crystal; case; theory; remark; rhodium-carbon distance in the activated complex (bond being broken) [Å]; forming C-O bond distance at the TS [Å]; absolute value of the transition-state imaginary frequency, frozen slab [1/cm]; Q_ads^TS (Bader, net) [e]; zero-point energy correction to the forward activation energy [eV]
the reaction Rh(CH2CHCH2)(CO)2* + O* → Rh(CO)2* + CH2CHCH2O* on Rh(111) precovered with 7.9 O per nm²; 1.01 nm² cell; rev-vdW-DF2; "the barrier may be too high, as the path starts above the reactants' lowest state; the layer rearranges into a higher form than its reference, and a lower one may exist; the search may have missed a lower arrangement of the layer; the barrier may be too low, as DFT didn't follow the whole path; DFT didn't follow the whole path"; 2.33; 1.94; 403; 0.09; -0.03